Within DFT-r2SCAN, HfZrCo$_2$Ni$_2$Si$_4$ (C2/m) is found to have a density ρ of 7.714 g/cm³, an average nearest-neighbor distance of 2.358 Å, a length of lattice vector a of 10.36 Å, a lattice parameter b of 3.714 Å, a c-axis lattice parameter of 7.405 Å and a ∠(a, c) of the conventional cell of 111.0 deg.